tetragonal SrB2C2 (space group No. 140)
functional: HSE06 hybrid DFT
total magnetic moment per atom: 0.00 μB per atom